DFT results

When AlCuIr2 (space group P4/mmm) is calculated with LDA, the Debye temperature (elastic) is 383.3 K.